formula & space group & system & method & result \\
\hline
V12AsP3 & Fm-3 & - & DFT-r2SCAN & formation energy -0.66 eV/atom \\
tetragonal BeZn3Te4 & P-4m2 & bromine on the tellurium site (next to 2 Be and 2 Zn), sublattice concentration 1/16 & DFT-r2SCAN & lattice constant a 4.241 Å; lattice constant c 12.06 Å; mean distance from the doped site to its 4 nearest neighbours 2.657 Å; change in volume per atom 0.266 % \\